DFT results

According to RPBE ΔSCF on r2SCAN+rVV10 geometries, a surface Cu atom (bonded to 9 Cu, and to 2 C of the adsorbate; 0.2 Å above the adsorbate-free surface's top heavy atom) beside intact adsorbed (1,3-cyclohexadiene)(methylcyclopentadienyl)iridium on pristine copper (111) substrate (coverage 0.67 per nm²) (remark: its lab check passed, but had no case like this; partly dissociated, with a bond stretched by over 18%) has a BE(Cu 2p3/2) relative to the Fermi edge with single-line experimental calibration of 932.74 eV and a Cu 2p3/2 BE shift from the substrate signal of -0.07 eV.